| Crystal | Space group | System | Theory | Remark | Energy barrier [eV] |
|---|---|---|---|---|---|
| molybdenum | No. 229 | Ni solute–vacancy exchange jump into a neighboring Mo site, d = 2.73 Å, Δ(x, y, z) = (0.5, 0.5, 0.5) in fractional coordinates | DFT (PBEsol) | not checked against measurements | 0.65 |
| Zr₄Al₃ | No. 191 | exchange of a host Zr atom with a neighboring Zr vacancy, Zr(2e) → equivalent Zr(2e), d = 2.58 Å, jump vector (0, 0, 0.48) in units of a, b, c | DFT (PBEsol) | not checked against measurements; not relaxed in its magnetic state | 0.11 |